We ran DFT-HSE06 on the (110) face of CdSbO2Cl in P2_1/m (6.6-Å-thick slab) and found that its theoretical energy band gap is 3.66 eV. We ran DFT-HSE06 on RaI3Br in P1 and found that its theoretical energy band gap is 2.56 eV.